DFT results

formula  space group  system  method  remark  result
monoclinic (P21/c) ZrO2 with Si on 6.25% of the cation sites  -  clamped to the polar phase's (001) plane at -2% biaxial strain, in its own lowest orientation, one quasi-random Zr30Si2O64 cell  HSE06 on r²SCAN+rVV10 geometries  not checked against measurements; the monoclinic phase is strongly distorted  energy of the highest filled state with respect to the polar Pca2_1 film's, with the anions as the alignment reference -0.24 eV; CBM position referenced to the CBM of the polar Pca21 film, using anion alignment 0.08 eV
gas-phase dissociation WF5(NHMe)⁺ → WF5 + NHMe⁺ (rearranged)  -  -  ωB97M-V//ωB97X-D3(BJ)  not checked against measurements; the ion is at best metastable  E$_{diss}$ at 0 K -0.52 eV
hexagonal LaCuPb  P6$_3$/mmc, No. 194  crystal structure from r2SCAN  DFT-PBEsol  -  product of bulk resistivity and electron mean free path for current along a, with constant mean free path 41.3 ×10⁻¹⁶ Ω m²; resistivity–mean free path product for transport along c, constant-λ approximation 72.8 ×10⁻¹⁶ Ω m²; ρ×λ figure of merit (constant mean free path, from the isotropic average of the conductivity tensor) 48.3 ×10⁻¹⁶ Ω m²
substitutional Ru at a top-layer Al site of the Al/Co-terminated CoAl(110) surface  -  -  BEEF-vdW on rescaled rev-vdW-DF2 geometries  the same calculation in rev-vdW-DF2 missed its lab check on pure metals; magnetic, but relaxed without spin  reaction energy ΔE for host + Ru(s) → Ru-substituted host + Al(s) 2.05 eV
the gas-phase reaction GaCl2(StBu) → GaCl2 + StBu  -  -  ωB97M(2)//PBE0-D3(BJ)  not checked against measurements  bond dissociation enthalpy at 298 K 329.6 kJ/mol
freestanding Hf$_{0.5}$Zr$_{0.5}$O$_2$ membrane with ($\bar{1}$11) faces and 5 cation layers, derived from the monoclinic P21/c polymorph  -  Hf/Zr in alternate layers, double-sided adsorption, 1 HCl per side, cell area 44 Å²  r²SCAN+rVV10  not checked against measurements; sensitive to the arrangement of H; the k-mesh can miss a band edge  mean electron affinity χ of the two faces, referenced to the bulk conduction band minimum 3.10 eV
bare (110) face of NiAl  -  N atom (bonded to 2 H and N, and to Al of the surface) of intact adsorbed N2H4, adsorption density 1.08 nm⁻²  r²SCAN+rVV10  -  bonded N–H distance 1.02 angstrom; interatomic distance between bonded N atoms 1.47 angstrom; N–Al(surf) bond length 2.06 angstrom; Δz above the uppermost heavy atom of the adsorbate-free surface 2.2 angstrom
aqueous cleavage of the Si-N bond of SiCl(OH)2-NHSiH3 (a cluster model of nitride with leftover Cl) by HF  -  3 extra explicit H2O, [etchant] = 1 M, associative pathway  LC-ωPBE-D3(BJ)/SMD//B3LYP-D4  this method missed its lab check  free energy of the pre-reaction complex with respect to the isolated reactants at 25 °C 19.0 kJ/mol; G(TS1) − ΣG(isolated reactants) at 25 °C (Si–F bond formation and 2 H transfers) 44.0 kJ/mol; G(first intermediate, adduct) − G(separated reactants) at 25 °C 20.7 kJ/mol; G$_{rel}$ of intermediate 2 (adduct, 25 °C, reference: reactants at infinite separation) -12.0 kJ/mol; ΔG‡ for Si-N bond cleavage via TS3 measured from the separated reactants at 25 °C 6.5 kJ/mol; ΔG(separated reactants → product complex) at 25 °C -43.1 kJ/mol
gaseous InHCl2⁻  -  doublet, anion of: dichlorohydridoindium  ωB97X-D3(BJ)  -  In–H interatomic distance 1.777 angstrom; distance from central In to ligand Cl 2.460 angstrom; Cl–In–Cl angle 105 degrees; angle subtended at In by Cl and H 107 degrees
the gas-phase dissociation NbCl⁺ → Nb + Cl⁺  -  -  ωB97M-V//ωB97X-D3(BJ)  not checked against measurements  E$_{diss}$ at 0 K 10.35 eV
gas-phase reaction SnMe3(iBu) → SnHMe3 + Me2C=CH2  -  -  transition-state theory on CCSD(T)//PBE0-D3(BJ)  not checked against measurements  log10[k∞(200 °C)/s⁻¹] -20.5; log10[k∞(300 °C)/s⁻¹] -14.6; log10[k∞(400 °C)/s⁻¹] -10.5
near-interface Si dangling bond (back bonds: 2 N, 1 O) in Si$_4$O$_5$N$_2$ on Si(001)  -  1.9 Å into the amorphous Si4O5N2 from interface 1, total charge 0, reaction: Si-H → bare Si + H on a nearby anion  DFT (r2SCAN)  one path at one site in one model; not checked against measurements  forward activation energy 3.40 eV; barrier height for the reverse reaction 0.53 eV; energy of reaction (final minus initial state) 2.87 eV